Task: estimate the PBEsol result for substitutional Hf on the Ta site (Hf(Ta)) (site 2 of 2) in titanium tantalum niobium carbide TiTa2NbC4 (P2/m, #10) (12.5% Hf-doped).
Answer: DOS within ~0.4 eV of EF 0.321 states/eV per atom